According to r²SCAN+rVV10, the clean Al(110) surface after uptake of 2.2 Cl atoms/nm² (0.90 nm² cell) (remark: from a provisional projection) has an initial mean ICOHP of intact Al–Al backbonds, surface Al later bonded to 1 added Cl of -2.21 eV and a ⟨ICOHP⟩ of intact Al–Al backbonds, after modification, surface Al with 1 added Cl of -1.91 eV.
According to r²SCAN+rVV10, AlN(10-10), with one F on each top Al and one H on each top N, after adsorbing 8.6 HF per nm² (0.93 nm² cell) (remark: a rebuilt layer, which a real surface needn't reach; from a provisional projection) has a mean ICOHP of the intact N–Al back bonds before modification, for surface N bonded to 1 H of the added atoms of -5.67 eV and an ICOHP_avg,after of retained N–Al back bonds for surface N coordinated by 1 added H of -5.50 eV.
At the r²SCAN+rVV10 level, initially bare amorphous Al2O3, after adsorbing 7.2 HCl per nm² (1.11 nm² cell) (remark: a rebuilt layer, which a real surface needn't reach; from a provisional projection; one patch of a glass that a learned potential made) shows a mean ICOHP of the intact O–Al back bonds before modification, for surface O bonded to 1 H of the added atoms of -6.70 eV and an ICOHP_avg,after of retained O–Al back bonds for surface O coordinated by 1 added H of -5.41 eV.
According to r²SCAN+rVV10, H-covered RuAl(110) at a coverage of 23.9 H atoms/nm², starting from the clean surface (1.00 nm² cell) (remark: from a provisional projection; r2SCAN+rVV10's magnetism here may be an artefact) has a mean ICOHP of the intact Ru–Al back bonds before modification, for surface Ru bonded to 4 H of the added atoms of -1.94 eV and an ICOHP_avg,after of retained Ru–Al back bonds for surface Ru coordinated by 4 added H of -1.56 eV.